With DFT-r2SCAN, we obtain for LaPd2F11 [I4/mcm] a mean Bader charge on lanthanum atoms of 2.46 e, a mean Bader charge on palladium atoms of 1.94 e and a mean Bader charge on fluorine atoms of -0.58 e.
With r2SCAN+U, we obtain for FeTe3O7Br [P21/c] a Fe 3d orbital occupancy per atom of 5.7, an occupied Fe 3d band center relative to the valence band maximum of -6.17 eV, a Te 5s orbital occupancy per atom of 1.4, an occupied Te 5s band center relative to the valence band maximum of -8.62 eV, a Te 5p orbital occupancy per atom of 1.9 and an occupied Te 5p band center relative to the valence band maximum of -4.75 eV.
With DFT-r2SCAN, we obtain for Sr2YPt4Ga3 [P-4m2] a strontium 4d density of states at the Fermi energy per eV per strontium atom of 0.44, an yttrium 4d density of states at the Fermi energy per eV per yttrium atom of 0.68, a platinum 5d density of states at the Fermi energy per eV per platinum atom of 0.36, a gallium 4s density of states at the Fermi energy per eV per gallium atom of 0.049 and a gallium 4p density of states at the Fermi energy per eV per gallium atom of 0.52.
Calculations on Hf2CoGa3 [Cm] with DFT-r2SCAN yield a density of states at the Fermi energy including spin-orbit interaction of 0.43 per eV per atom.
With DFT-r2SCAN, we obtain for Na3US4 [Cmmm] an electron density-of-states effective mass of 9.5 m_0, a Nc at 300 K of 7.3e+20 per cm³, an energy separation to the next conduction band of the same spin of 0.00 eV, a m*_DOS,h of 31 m_0, a 300 K effective density of valence-band states NV of 4.3e+21 per cm³ and a ΔE to next VB (same spin) of 0.27 eV.
With DFT-r2SCAN, we obtain for Pb2Pd(SeO3)2Cl2 [P21/c] an electron density-of-states effective mass of 1.8 m_0, a Nc at 300 K of 6e+19 per cm³, an energy difference between the first and second conduction bands of 0.10 eV, a hole effective mass mp* of 1.9 m_0, a m*_DOS,h of 1.7 m_0 and a 300 K effective density of valence-band states NV of 5.7e+19 per cm³.
Calculations on Bi2MoO6 [Cmce] with r2SCAN shifted to the HSE06 gap yield a na(589 nm) of 3.24, a nb(589 nm) of 2.88 and an index of refraction along c at a wavelength of 589 nm of 2.94.
With DFT-r2SCAN, we obtain for Sc6Ir5Pt [Cmmm] a ρλ along the worst axis of 31.7 ×10⁻¹⁶ Ω m² and a degree of spin polarization of the current of 21 %.